| compound | space group | theory | ε(0) |
|---|---|---|---|
| Ba2GaSbS5 | #62 | r²SCAN and r²SCAN+rVV10 | 12.0 |
| zinc manganese oxide (ZnMn3O7) | #148 | r²SCAN+U and HSE06 | 12.6 |
| indium fluoride (In2F3) | #12 | DFT (r2SCAN) | 22.0 |
| CoMn2SiO4 | Cm | r²SCAN+U and HSE06 | 11.0 |
| Ba2SnSe3F2 | #62 | r²SCAN and r²SCAN+rVV10 | 10.1 |
| MgFeF6 | P-1 | r²SCAN+U and HSE06 | 6.4 |
| kosmochlor (NaCrSi2O6) | - | r²SCAN+U and HSE06 | 7.0 |
| samarium manganese titanium oxide (Sm2MnTiO6) | #14 | r²SCAN+U and HSE06 | 27.1 |
| vanadium oxide (VO3) | #12 | r²SCAN+rVV10 and HSE06 | 12.9 |
| magnesium mercury cadmium sulfide (MgHg2CdS4) | #121 | r²SCAN and r²SCAN+rVV10 | 13.2 |
| Tl6SeI4 | #128 | r²SCAN and r²SCAN+rVV10 | 18.4 |
| CdMn2O4 | I41/amd | r²SCAN+U and HSE06 | 11.4 |